Computed values

| crystal | space group | functional | result |
|---|---|---|---|
| Y5Sn3P | P63/mcm | r2SCAN meta-GGA | mean Bader charge (Y) 1.61 e; mean Bader charge (Sn) -2.05 e; mean Bader charge (P) -1.89 e |
| rhombohedral Sr6Mn5O15 | No. 155 | r2SCAN+U | energy above hull 17 meV/atom; density 5.16 g/cm³ |
| monoclinic Na3Ca2OsO6 | No. 12 | r2SCAN meta-GGA | gap slope with pressure -8.6 meV/GPa; calculated gap slope with log volume 0.71 eV; calculated least direct gap slope with log volume 1.09 eV; log moment slope with log volume 0.01; hydrostatic bulk modulus 82.4 GPa |
| tetragonal YMnCuGe2 | No. 119 | r2SCAN meta-GGA | magnetic moment 0.74 μB/atom |
| tetragonal Li2CaH4 | No. 141 | r2SCAN meta-GGA | distance to the next valence band 0.00 eV |
| orthorhombic CuMnTiS4 | No. 74 | r2SCAN meta-GGA | resistivity times mean free path along worst axis 66.5 ×10⁻¹⁶ Ω m²; spin polarisation of current 92 % |
| tetragonal Zr2TiPt4Sb4 | No. 121 | r2SCAN + spin-orbit coupling | valence spin splitting 0.00 meV; valence spin splitting coefficient α 0.21 eV Å; conduction spin splitting 0.00 meV; conduction spin splitting coefficient α 0.08 eV Å |
| tetragonal CaLa5Se8 | No. 82 | r2SCAN+rVV10 | elastic constant (C11) 121 GPa; elastic constant (C12) 35.0 GPa; elastic constant (C13) 41.9 GPa; elastic constant (C33) 118 GPa; elastic constant (C44) 27.8 GPa; elastic constant (C66) 26.9 GPa |
| orthorhombic Ca2Ni5Zn5 | No. 47 | r2SCAN meta-GGA | elastic constant (C11) 218 GPa; elastic constant (C12) 84.3 GPa; elastic constant (C13) 68.3 GPa; elastic constant (C22) 171 GPa; elastic constant (C23) 55.5 GPa; elastic constant (C33) 170 GPa |
| hexagonal Nb2V3Al | No. 194 | r2SCAN meta-GGA | states at the Fermi level per eV per atom of its element (Nb 4d) 0.86; states at the Fermi level per eV per atom of its element (V 3d) 1.18; states at the Fermi level per eV per atom of its element (Al 3p) 0.22 |
| trigonal NaVTeO6 | No. 163 | r2SCAN meta-GGA | formation energy -1.77 eV/atom |
| orthorhombic TlFeF3 | No. 65 | r2SCAN+U | field gradient Vzz (Tl) -2.37 ×10²¹ V/m²; field gradient's asymmetry (Tl) 0.01; field gradient Vzz (Fe) 20.8 ×10²¹ V/m²; field gradient's asymmetry (Fe) 0.06 |
| monoclinic ScZrNiSi2 | No. 12 | r2SCAN meta-GGA | bulk modulus 145 GPa |
| orthorhombic V2Pt | No. 69 | r2SCAN meta-GGA | density 11.7 g/cm³ |
| hexagonal Eu3V2O3S4 | No. 173 | r2SCAN meta-GGA | magnetic moment 0.57 μB/atom |
| triclinic KMoF4 | No. 2 | r2SCAN+U | calculated band gap 3.78 eV |
| Ho2Cr2C3 | C2/m | r2SCAN meta-GGA | elastic constant (C46) 18.9 GPa |
| orthorhombic Mg3InGa7 | No. 63 | r2SCAN meta-GGA | width of hyperbolic range 0.00 eV; mean interband ε2 from 800 to 2500 nm 87 |
| triclinic Y2SiO4(CO3) | No. 2 | r2SCAN meta-GGA | electrons per atom (filled shells, Y 4d) 1.1; band centre from the valence band top (filled shells, Y 4d) -3.35 eV; electrons per atom (filled shells, Si 3p) 0.9; band centre from the valence band top (filled shells, Si 3p) -4.10 eV; electrons per atom (filled shells, C 2p) 1.4; band centre from the valence band top (filled shells, C 2p) -6.11 eV |
| Mg8Ir2Au | C2/m | r2SCAN meta-GGA | mean Bader charge (Mg) 1.50 e; mean Bader charge (Ir) -4.35 e; mean Bader charge (Au) -3.32 e |
| orthorhombic Ti5NbMn6 | No. 71 | r2SCAN meta-GGA | site moments (Nb) -0.62 μB |
| trigonal Hf4GeAs3 | No. 164 | r2SCAN meta-GGA | states at Fermi level with spin-orbit coupling 0.33 per eV per atom |
| rhombohedral MgGa12Al7 | No. 148 | r2SCAN meta-GGA | field gradient Vzz (Mg) -0.53 ×10²¹ V/m²; field gradient's asymmetry (Mg) 0.00; quadrupole coupling size (Mg) 2.57 MHz; highest NQR line (Mg) 0.771 MHz |
| triclinic Ti2Ta4Nb5 | No. 2 | r2SCAN meta-GGA | reflectance (450 nm) 50 %; reflectance (550 nm) 47 %; reflectance (633 nm) 55 %; reflectance (650 nm) 59 % |